First-principles data

With PBEsol+SOC, we obtain for iron triiodide (FeI3) (R-3, No. 148) a magnetic moment of 1.1 μB per atom.

Calculations on NpNi2Si2 (I4/mmm) with OFR2 (remark: not the ground state) yield a magnetic moment of 0.7 μB per atom.